Simulation summary

[r2SCAN meta-GGA] Na4PbS4 (sodium lead sulfide) [P-42_1c, #114]: calculated Eg (direct) = 1.77 eV, calculated E_gap with SO coupling = 1.79 eV